Calculated properties

V3TiC2N2 (I4/mmm, No. 139), on the lattice of TiNb3C2N2
functional: r2SCAN-L
computed band gap: 0.00 eV